With r²SCAN, we obtain for BeNaP (#187) a lattice parameter a of 3.665 Å, a c-axis length of 4.461 Å, a density ρ of 2.015 g/cc and a mean nearest-neighbour distance of 2.435 Å. With GGA-PBEsol, we obtain for InBSb2 (P-4m2) (+1.6% uniaxial strain along [001]) a lattice parameter a of 4.031 Å, a c-axis length of 6.271 Å, a density ρ of 6.017 g/cc, a mean nearest-neighbour distance of 2.466 Å, a shortest In nearest-neighbour distance of 2.769 Å and a largest In–ligand distance in the first coordination shell of 2.769 Å. With r²SCAN, we obtain for chalcopyrite CuInSe2 (I-42d) (at 4 GPa) a lattice parameter a of 5.693 Å, a c-axis length of 11.46 Å, a density ρ of 6.015 g/cc, a mean nearest-neighbour distance of 2.423 Å, a shortest In nearest-neighbour distance of 2.579 Å and a largest In–ligand distance in the first coordination shell of 2.579 Å. In experiments on CuInSe2 (I-42d) at ambient pressure, the density is 5.75 g/cm³. In experiments on CuInSe2 (chalcopyrite, I-42d) at ambient pressure, a = 5.77, c = 11.54 Å. With GGA-PBEsol, we obtain for hafnium dioxide (HfO$_{2}$) (#137) a lattice parameter a of 3.552 Å, a c-axis length of 5.131 Å, a density ρ of 10.80 g/cc, a mean nearest-neighbour distance of 2.057 Å and an average distance between Hf and its 4 nearest neighbours of 2.057 Å. Measurements on HfO2 (tetragonal, P42/nmc) find a density of 10.1 g/cm³. Calculations on Co$_{2}$Fe$_{3}$ (#69) with GGA-PBEsol yield a lattice parameter a of 2.792 Å, a cell length b of 3.971 Å, a c-axis length of 19.76 Å, a density ρ of 8.652 g/cc, a mean nearest-neighbour distance of 2.415 Å and an average distance between Co and its 8 nearest neighbours of 2.422 Å. With r²SCAN, we obtain for Cd$_{2}$OSe (#122) a lattice parameter a of 5.608 Å, a c-axis length of 10.96 Å, a density ρ of 6.159 g/cc and a mean nearest-neighbour distance of 2.320 Å. With r²SCAN, we obtain for Mg2CuGaSe4 (I-42m) a lattice parameter a of 5.778 Å, a c-axis length of 11.51 Å, a density ρ of 4.303 g/cc, a mean nearest-neighbour distance of 2.465 Å, a shortest Mg nearest-neighbour distance of 2.558 Å and a largest Mg–ligand distance in the first coordination shell of 2.558 Å. With r²SCAN, we obtain for BN (F-43m) (+2.4% uniaxial strain along [111]) a lattice parameter a of 3.639 Å, a density ρ of 3.424 g/cc, a mean nearest-neighbour distance of 1.566 Å, a shortest N nearest-neighbour distance of 1.566 Å, a largest N–ligand distance in the first coordination shell of 1.604 Å and an average lateral strain of -0.164 %. As measured, unstrained BN (cubic (fcc), F-43m) has a = 3.615 Å. As measured, unstrained BN (zincblende, F-43m) has a density of 3.49 g/cm³ (ceramic, sintered compact). With r²SCAN, we obtain for AlCoRu (#63) a lattice parameter a of 4.218 Å, a cell length b of 8.695 Å, a c-axis length of 4.223 Å, a density ρ of 8.020 g/cc and a mean nearest-neighbour distance of 2.472 Å. With r²SCAN, we obtain for YSc2In2N5 (R-3m) a lattice parameter a of 3.313 Å, a c-axis length of 39.68 Å, a density ρ of 6.321 g/cc, a mean nearest-neighbour distance of 2.313 Å, a shortest Sc nearest-neighbour distance of 2.276 Å and a largest Sc–ligand distance in the first coordination shell of 2.305 Å. Calculations on MgO (P3m1) with r²SCAN yield a lattice parameter a of 3.256 Å, a c-axis length of 15.49 Å, a density ρ of 2.824 g/cc and a mean nearest-neighbour distance of 1.973 Å. As measured, MgO (periclase, cubic, Fm-3m) has a density of 3.6 g/cm³. Calculations on Ca4S3Se (P4/mmm) (at 1.5 GPa) with r²SCAN yield a lattice parameter a of 4.040 Å, a c-axis length of 11.42 Å, a density ρ of 2.989 g/cc, a mean nearest-neighbour distance of 2.824 Å, a shortest Se nearest-neighbour distance of 2.857 Å and a largest Se–ligand distance in the first coordination shell of 2.913 Å.